First-principles data

TiNb2N3 (Immm), +2% [001] uniaxial strain / GGA-PBE / near-Fermi-level density of states (DOS, window half-width ≈ 0.2 eV): 0.440 states/eV per atom / total energy per atom referenced to zero strain: 4.311 meV/atom / σ (uniaxial, tension positive): 6.294 GPa
MgAl (R-3m) / r²SCAN / near-Fermi-level density of states (DOS, window half-width ≈ 0.2 eV): 0.399 states/eV per atom
Ba2ZrRuO6 (Fm-3m), at 1.5 GPa / LAK / near-Fermi-level density of states (DOS, window half-width ≈ 0.2 eV): 0.256 states/eV per atom / spin polarisation near the Fermi level: -100 % / largest on-site spin moment: 1.489 μ_B
CrWN2 (P-6m2), -0.5% biaxial strain in the (0001) plane / GGA-PBE / near-Fermi-level density of states (DOS, window half-width ≈ 0.2 eV): 0.780 states/eV per atom / ⟨v_F⟩: 3.417 10⁵ m/s / spin polarisation near the Fermi level: 14.86 % / largest on-site spin moment: 0.383 μ_B
TaNbRu2 (P4/mmm), +2.25% biaxial strain in (001), no Poisson relaxation / PBEsol+SOC / near-Fermi-level density of states (DOS, window half-width ≈ 0.2 eV): 0.936 states/eV per atom
CdCo2O3 (P3m1), at 16 GPa / RPBE / near-Fermi-level density of states (DOS, window half-width ≈ 0.2 eV): 0.717 states/eV per atom / spin polarisation near the Fermi level: -30.64 % / largest on-site spin moment: 2.184 μ_B
TiPt3 (Pm-3m), lattice fixed to that of TiCo3 / r²SCAN (remark: doubtful) / near-Fermi-level density of states (DOS, window half-width ≈ 0.2 eV): 0.336 states/eV per atom
Mn2Ni4MgGa (R-3m) / vdW-DF-cx / near-Fermi-level density of states (DOS, window half-width ≈ 0.2 eV): 0.714 states/eV per atom / spin polarisation near the Fermi level: -34.90 % / largest on-site spin moment: 3.376 μ_B
AuPbAlAs2 (Pmmm) / SCAN / near-Fermi-level density of states (DOS, window half-width ≈ 0.2 eV): 0.324 states/eV per atom
HfNi2 (Fd-3m), on the lattice of HfZn2 / LDA / near-Fermi-level density of states (DOS, window half-width ≈ 0.2 eV): 0.680 states/eV per atom / largest on-site spin moment: 0.000 μ_B
In3AlN3As (Pm), lattice fixed to that of In3AlN3P / vdW-DF2 / near-Fermi-level density of states (DOS, window half-width ≈ 0.2 eV): 0.098 states/eV per atom
TlAgSe (P4/mmm), at 15 GPa / MS2 / near-Fermi-level density of states (DOS, window half-width ≈ 0.2 eV): 0.350 states/eV per atom
VTaC2 (R-3m) / GGA-PBE / near-Fermi-level density of states (DOS, window half-width ≈ 0.2 eV): 0.421 states/eV per atom / ⟨v_F⟩: 4.762 10⁵ m/s
WVGe2Si2 (P4mm) / r²SCAN / near-Fermi-level density of states (DOS, window half-width ≈ 0.2 eV): 0.318 states/eV per atom
Pb4C3Ge (R3m) / rev-vdW-DF2 / near-Fermi-level density of states (DOS, window half-width ≈ 0.2 eV): 0.224 states/eV per atom
CuPbO2, 2D form / LDA / near-Fermi-level density of states (DOS, window half-width ≈ 0.2 eV): 0.222 states/eV per atom